{"formula": "InGaZnO4 (amorphous, quench rate = 3 K/ps)", "case": "O atom (bonded to 1 In and 2 Ga; to 2 In and 1 Ga without the defect; 2.91 Å from the defect) at interstitial H (charge -1; as a hydroxyl; nearest metals Ga at 2.2 Å, In at 2.5 Å, Zn at 2.6 Å, Ga at 2.7 Å and Ga at 2.8 Å)", "xc": "r²SCAN", "remark": "such values missed their lab check; a learned potential made the glass; it may ionize in a larger cell; metals trap two of the electrons, and in HSE06 such forms are almost never as stable as charge +1; includes a lasting rearrangement of the glass", "quadrupole coupling C_Q of ¹⁷O [MHz]": 5.17, "field-gradient asymmetry η": 0.80}